Computed values

| crystal | symmetry | theory | net spin moment [μ_B/atom] |
|---|---|---|---|
| orthorhombic CsRh3PtGe3 | Cmme, orthorhombic | DFT (r2SCAN) | 0.00 |
| Na2MgSiS4 | I-42m | r2SCAN+rVV10 | 0.00 |
| cubic Pd3PbH | Pm-3m, cubic | DFT (r2SCAN) | 0.00 |
| orthorhombic Nb3SiC | Cmcm, orthorhombic | DFT (r2SCAN) | 0.00 |
| orthorhombic Mn2Co3Si | Cmmm, orthorhombic | DFT (r2SCAN) | 1.52 |
| rhombohedral NaTh2Ga2Ge2N2 | R-3m, rhombohedral | r2SCAN+rVV10 | 0.00 |
| LaIr2 | Fd-3m | r2SCAN+rVV10 | 0.00 |
| tetragonal RaAc5Sb2Te4 | P4/mmm, tetragonal | r2SCAN+rVV10 | 0.00 |
| tetragonal Ti7AlBi2O2 | I4/mmm, tetragonal | DFT (r2SCAN) | 0.00 |
| hexagonal RbHf7N8 | P-6m2, hexagonal | DFT (r2SCAN) | 0.00 |
| tetragonal Cs3GeO2F3 | I4cm, tetragonal | hybrid DFT (HSE06) | 0.00 |
| monoclinic TlAg47S24 | Pm, monoclinic | r2SCANh | 0.00 |
| 2H delafossite CuInO2 | - | DFT (r2SCAN) | 0.00 |
| monoclinic Co2OsGe4Te2 | P2_1/c, monoclinic | DFT (r2SCAN) | 0.00 |
| hexagonal Ca2Mg6ZnN6 | P6_3/mmc, hexagonal | DFT (r2SCAN) | 0.00 |
| monoclinic Ti7CuAl4 | Pm, monoclinic | DFT (r2SCAN) | 0.24 |